According to rev-vdW-DF2//r2SCAN+rVV10, the reaction Ni(NH3)* + NH3(g) → Ni(NH3)2* at a top Ni atom (originally bonded to 5 F) on NiF2(110) (1.20 nm² cell) (remark: not checked against measurements; its electronic state is in doubt) has a reaction energy of the ligand's uptake of -0.20 eV.
According to r²SCAN, B in an interstitial position in low quartz (O2Si) (total spin moment of 0 μB in the +3 charge state and 1 μB in the +2 charge state) (remark: one charge is never the lowest (negative U); an unsure charge correction; this method missed its lab check) has a transition level above valence band (+3/+2) of 2.49 eV and a transition level below conduction band (+3/+2) of 4.11 eV.
At the r²SCAN level, carbon trapped by the phosphorus vacancy in hexagonal MoP [P-6m2, No. 187] (6-fold Mo-coordinated C, relative to the defect-free host, chemical potentials of diamond and pure P) (remark: not checked against measurements) shows a solution energy (without zero-point energy) of 2.34 eV.
At the HSE06 level, O-vacancy defect near the interface between SiO2 and GaN(1-100) (2-coordinated site (all Si) in amorphous SiO2, 1.5 Å away from interface 1) (remark: one site in one model) shows a net spin moment (charge state +1) of 1 μB, a shortest distance across the vacancy, Si-Si (charge state +1) of 2.76 Å and a largest Hirshfeld spin of one atom, on Si (charge state +1) of 0.29 μB.
According to transition-state theory on PBEsol with r2SCAN+rVV10's prefactor, a Rh adatom on W(100) (remark: the same calculation in r2SCAN+rVV10 missed its lab check on barriers) has a rate per path of hopping in the second easiest direction (25 °C) of 2.9e-10 s⁻¹, a rate per path of hopping in the second easiest direction (100 °C) of 7.1e-06 s⁻¹, a rate per path of hopping in the second easiest direction (250 °C) of 0.70 s⁻¹ and a rate per path of hopping in the second easiest direction (400 °C) of 410 s⁻¹.
At the ωB97M-V/C-PCM//B3LYP-D4 level, hydrated F⁻ cleaving the Si-Si bond of SiH3-SiH3, a cluster model of silicon (extra explicit waters: 2, etchant: 1 M, mechanism: associative) (remark: this method missed its lab check; rough, as its top isn't a saddle) shows a Gibbs energy barrier at 25 °C (largest rise from the reactants or any minimum reached first) of 68.0 kJ/mol and a log10 of the Eyring rate per bond in s⁻¹ (25 °C, 1 mol/L of etchant) of 0.9.
At the PBE0-D3(BJ)/SMD//B3LYP-D4 level, the aqueous reaction of water with the ZnTe model cluster Zn(OH)(H2O)2-TeH that breaks the Zn–Te bond (hydrolysis in pure water, 3 additional explicit water molecules) (remark: this method missed its lab check; includes the metal's uptake of water; the metal may hold too few waters) shows a Gibbs energy of the reactant complex relative to the separated reactants (25 °C) of -14.8 kJ/mol and a Gibbs energy of the product complex relative to the separated reactants (25 °C) of 36.4 kJ/mol.
According to rev-vdW-DF2, Ag in place of one Si atom 4.5 Å below the Mo/Si-terminated tetragonal MoSi2(110) surface (remark: this method missed its lab check on pure metals; run without spin, though it may be magnetic) has a substitution energy (Ag taken from solid Ag, Si returned to solid Si) of 3.02 eV.
According to PBEsol on HSE06 geometries, a pair made of a Mg substitutional on Al and a Ge substitutional on Al in AlN (-1 charge state, S = 1/2, symmetry close to C1) (remark: this charge is never the stable one) has a net spin on all the Al atoms of 0.22 electrons, a net spin on all the Ge atoms of 0.24 electrons, a net spin on all the Mg atoms of 0.00 electrons and a net spin on all the N atoms of 0.54 electrons.
At the r2SCAN-D4//ωB97X-D3(BJ) level, an intermediate of the gas-phase ligand exchange Pt(CH3)2(cod) + SiH(CH3)3 → PtH(CH3)(cod) + Si(CH3)4 (singlet, whose only reacting bonds are the old Pt-C and the new Pt-H; cod: 1,5-cyclooctadiene) (remark: not checked against measurements) shows an enthalpy at 298 K relative to the separated reactants of 12.6 kJ/mol.
At the rev-vdW-DF2 level, an ordered monolayer of the thiol C2H6S (R-SH → RS* + ½ H2, R = ethyl) on pristine RuAl(110) (molecules packed at 3.99 per nm², 1 to a cell) (remark: not checked against measurements; r2SCAN+rVV10's magnetism here may be an artefact) shows a reaction energy per molecule (from the uncoated surface and the gas, negative if favourable) of -2.26 eV, a reaction energy per area (from the uncoated surface and the gas, negative if favourable) of -9.0 eV/nm² and a work function of the uncoated surface of 4.95 eV.
At the CCSD(T)//ωB97X-D3(BJ) level, gaseous Si(SiMe3)Cl3 (name: trichloro(trimethylsilyl)silane) shows a vertical ionization energy of 9.86 eV and an adiabatic ionization energy of 8.95 eV.
At the r2SCAN+rVV10 level, a short-circuited TiB2(0001)/HfO2(001)/TiB2(0001) capacitor with a polar Pca2_1 film and Ti-terminated electrodes (8 cation layers thick, AlB2-type TiB2 strained to match the film, single domain with abrupt interfaces, polarization relative to cubic fluorite, layers numbered along the polarization direction) (remark: not checked against measurements) shows a density of states at the Fermi level in cation plane 1 of 0.13 per eV per cation, a density of states at the Fermi level in cation plane 2 of 0.0085 per eV per cation, a density of states at the Fermi level in cation plane 3 of 0.00062 per eV per cation, a density of states at the Fermi level in cation plane 4 of 0.00019 per eV per cation, a density of states at the Fermi level in cation plane 5 of 0.00083 per eV per cation and a density of states at the Fermi level in cation plane 6 of 0.013 per eV per cation.
At the HSE06+D3(BJ)//r2SCAN+rVV10 level, a single V atom adsorbed on clean InP(110) (remark: the same calculation in r2SCAN+rVV10 missed its lab check on metal adatoms; the adatom is metastable, as it's lower once it enters or rearranges the surface; it lies within the top layers, so is no ordinary adatom; functionals disagree on its spin) shows an adsorption energy from the free atom (negative if bound) of -3.056 eV.
According to HISS, an O vacancy with added H near the interface of SiO2 on the polar faces of 4H-SiC (5.0 Å into the amorphous SiO2 from interface 1, the Si face, (0001), of 4H-SiC against SiO2) (remark: one site in one model; the passivant doesn't stay bonded at the defect; its depth differs with its charge; not checked against measurements) has a binding energy (positive if bound) relative to a free H atom (charge +2 before and after) of 1.60 eV.
According to r²SCAN, diffusion of F along the Ir(111)–TaN(0001) coincidence boundary, with Ta-terminated WC-type TaN (domain-matched at 16:13 surface unit cells, 13.9° twist, TaN carrying strains of 2.7% and 2.7%) (remark: this method missed its lab check; an idealized interface; metastable, as the host can rebuild around the defect) has a segregation energy from its most stable site in bulk Ir (negative if bound) of -4.25 eV.
According to PBEsol, tetragonal Al3V [I4/mmm, No. 139] (tI8 D0₂₂, stretched along [001] under uniaxial stress) has a true tensile stress (at 15% tensile strain) of 26.6 GPa.
At the LAK on r2SCAN geometries level, an O atom (bonded to 1 In and 3 Zn; 2.73 Å from the defect) at an O vacancy with one H 2.2 Å away (charge -1; as H on metal; the missing O was bonded to 1 In and 3 Zn; the metals nearest to the vacant site are Zn at 1.6 Å, In at 1.9 Å, Zn at 2.1 Å, Zn at 2.2 Å and Zn at 3.2 Å) in amorphous In-Zn oxide (In:Zn = 1:3) (remark: such values missed their lab check; a learned potential made the glass; the structure isn't a minimum in HSE06; it may ionize in a larger cell; metals trap two of the electrons, and in HSE06 such forms are almost never as stable as charge +1) shows a quadrupole coupling C_Q of ¹⁷O of 2.10 MHz.
According to optB86b-vdW on r2SCAN geometries, Ru diffusing by the vacancy mechanism in cubic Al2Au [Fm-3m, No. 225] (Al-substitutional, in a pair with V_Al, rich limits at Δμi = 0 or zero vacancy formation energy, whichever is reached first, without other compounds) (remark: the same calculation in r2SCAN missed its lab check; an upper bound; diffusion in real samples may be far faster) has an activation energy of diffusion with equilibrium vacancies (Au-rich) of 1.76 eV and an activation energy of diffusion with equilibrium vacancies (Al-rich) of 2.42 eV.
According to harmonic transition-state theory on optB88-vdW//rev-vdW-DF2, Al(CH3)3I_ads + Cu_ads → Al(CH3)2I_ads + Cu(CH3)_ads on the θ-CuAl2(101) surface terminated by both Al and Cu (remark: the same calculation in rev-vdW-DF2 missed its lab check on barriers; the saddle is only one stage's, and another may be higher; DFT didn't follow the whole path) has a log10 of the forward rate constant in s⁻¹ (200 °C, per site at unit coverages) of 6.1, a log10 of the forward rate constant in s⁻¹ (300 °C, per site at unit coverages) of 7.1 and a log10 of the forward rate constant in s⁻¹ (400 °C, per site at unit coverages) of 7.9.
At the B3LYP-D4/C-PCM with no outer waters level, [Sn(H2PO4)2(OH)2(H2O)2] in aqueous solution (octahedral, singlet, ligand bound by 2 phosphoryl O, protonated at phosphoryl O ×4; ligand, in any protonation state: phosphate) shows a O-H bond length of the most positive H of 0.975 Å, a zero-point energy of 404.6 kJ/mol and a coordination number of Sn of 6.
According to rev-vdW-DF2//r2SCAN+rVV10, the reaction Si-H* + Ta(OEt)5 → Si-Ta(OEt)4* + EtOH (ligand exchange on a hydrogen-ended surface) on H-terminated Si(100)-(2×1) with one H per dimer atom (computational cell spanning 1.18 nm^2) (remark: not checked against measurements; crowded by its periodic images) has an activation barrier (from the adsorbed state) of 1.01 eV, a transition-state energy (relative to the separated reactants) of 0.19 eV and a reverse barrier (from the adsorbed products) of 0.36 eV.
At the G0W0@ωB97X-D3(BJ)//ωB97X-D3(BJ) level, gaseous CCl2I (name: dichloroiodomethyl radical) (remark: not checked against measurements) shows a binding energy of occupied level 1 (counted from the highest, with levels of like energy grouped) of 8.4 eV, a binding energy of occupied level 2 (counted from the highest, with levels of like energy grouped) of 10.3 eV, a binding energy of occupied level 3 (counted from the highest, with levels of like energy grouped) of 10.9 eV, a binding energy of occupied level 4 (counted from the highest, with levels of like energy grouped) of 12.1 eV, a binding energy of occupied level 5 (counted from the highest, with levels of like energy grouped) of 12.3 eV and a binding energy of occupied level 6 (counted from the highest, with levels of like energy grouped) of 12.7 eV.
At the HSE06 level, a Cu substitutional on Si in 3C-CSi (total spin moment of 2 μB in the -1 charge state and 1 μB in the -2 charge state) (remark: the spin is unsure; such values missed their lab check) shows an emission width at 0 K (hole capture at charge -2) of 0.31 eV.
At the PBEsol on HSE06 geometries level, a pair made of a Sc substitutional on Hf and a Sc substitutional on Hf in m-HfO2 (charge -1, spin 1/2, about C1 symmetry, nucleus: O with 2 Hf at 2.01 to 2.03 Å and 1 Sc at 2.15 Å, 2.77 Å from the atom with the most spin) (remark: this charge is never the stable one) shows an isotropic ¹⁷O hyperfine coupling a of -2.36 MHz, an axial ¹⁷O hyperfine coupling b (A∥ = a + 2b) of -7.75 MHz, a quadrupole coupling eQVzz/h of ¹⁷O of 0.93 MHz and a net spin on the atom (in its Voronoi cell) of 0.049 electrons.
At the PBE0-D3(BJ)/SMD//B3LYP-D4 level, HF2⁻-mediated Si–O bond scission in aqueous Si(C2H5)(CH3)2-OSiH3 (a molecular model of a silylated oxide or low-dielectric-constant film) (3 additional explicit waters, etchant concentration 1 mol/L, direct mechanism with no adduct formation, alternative to the lowest-energy path located) (remark: this method missed its lab check) shows a Gibbs energy barrier at 25 °C (largest rise from the reactants or any minimum reached first) of 100.0 kJ/mol.
According to r2SCAN with HSE06 band edges, an Ir substitutional on Ga in monoclinic Al7GaN8 [Cm, No. 8] (atomically ordered alloy) (remark: a charge may not be stable) has a lowest stable charge of -3 e.
At the r²SCAN level, NbAl3 [I4/mmm] (D022 structure, in hydrostatic tension) (remark: not checked against measurements) shows an ideal hydrostatic tensile strength (first peak of the true stress) of 23.4 GPa, an engineering mean linear strain at the peak stress of 16 % and a ratio of the ideal strength to the triaxial modulus 3B of 0.057.
According to HSE06 on r2SCAN geometries, an O atom (neighbours Ga at 1.78 Å (which has 4 O), Ga at 1.89 Å (4 O), Zn at 1.93 Å (4 O); 3.51 Å from the defect) at an O vacancy with one H 4.2 Å away (charge -1; as H on metal; the missing O was bonded to 2 In and 1 Zn; the metals nearest to the vacant site are In at 1.6 Å, In at 1.8 Å, Zn at 2.2 Å, Zn at 2.6 Å and In at 3.4 Å) in amorphous InGaZnO4 of low density (5.24 g/cm³) (remark: such values missed their lab check; a learned potential made the glass; metals trap two of the electrons, and in HSE06 such forms are almost never as stable as charge +1) has a quadrupole coupling C_Q of ¹⁷O of 5.34 MHz and a field-gradient asymmetry η of 0.48.
At the r²SCAN level, an O atom (bonded to 1 Ga and 3 Zn; 3.50 Å from the defect) at interstitial H (charge +1; as a hydroxyl; nearest metals Zn at 2.5 Å, Zn at 2.6 Å, In at 2.8 Å, In at 2.8 Å and In at 3.2 Å) in amorphous In-Ga-Zn oxide (In:Ga:Zn = 2:1:2) (remark: such values missed their lab check; a learned potential made the glass; includes a lasting rearrangement of the glass) shows a quadrupole coupling C_Q of ¹⁷O of 3.90 MHz and a field-gradient asymmetry η of 0.41.
According to optB88-vdW//rev-vdW-DF2, the reaction Ir(hfac)(CO)2* → Ir(CO)2* + hfac* on Ir(211) precovered with 5.5 H per nm² (1.82 nm² cell, hfac: hexafluoroacetylacetonate) (remark: the same calculation in rev-vdW-DF2 missed its lab check on clean surfaces' barriers) has an activation barrier from the adsorbed reactant of 0.25 eV, an energy of the transition state relative to the gas-phase reactant of -2.55 eV and an energy of the transition state less that on the clean surface, both relative to the gas of 1.32 eV.
At the rev-vdW-DF2 level, WS2 (6L, AbA-BcB-AbA-BcB-CaC-BcB) (stacking sequence read from the bottom up, capital letters denote anions) (remark: not checked against measurements) shows a spacing between the facing atomic planes of layers 1 and 2 (from the bottom) of 3.051 Å, a spacing between the facing atomic planes of layers 2 and 3 (from the bottom) of 3.051 Å, a spacing between the facing atomic planes of layers 3 and 4 (from the bottom) of 3.051 Å, a spacing between the facing atomic planes of layers 4 and 5 (from the bottom) of 3.051 Å and a spacing between the facing atomic planes of layers 5 and 6 (from the bottom) of 3.051 Å.